Computed values

At the level of a mean-field microkinetic model on r2SCAN+rVV10//rev-vdW-DF2 (worse than guessing on published processes), thermal ALD of ZrSi2 on Si-terminated ZrSi2(021) (axes c < a < b) from Zr(CH3O)(MeCp)2(CH3), then SiH4, then H2 (doses: 10 Pa for 2 s then 100 Pa for 10 s then 100 Pa for 10 s, with 5 s purges) (remark: this model missed its lab check; the model has no sink for the precursor's carbon, so any that stays limits growth; saturation is unsure, as dense layers rebuild the surface; no growth of ZrSi2, with solid SiC favoured; that may be false, as this functional puts deposition too far uphill) shows a net GPC (Si, 200 °C) of 0.00 atoms/nm², a net GPC (Zr, 200 °C) of 0.00 atoms/nm², a net GPC (Si, 300 °C) of 0.00 atoms/nm², a net GPC (Zr, 300 °C) of 0.00 atoms/nm², a net GPC (Si, 400 °C) of 0.00 atoms/nm² and a net GPC (Zr, 400 °C) of 0.00 atoms/nm².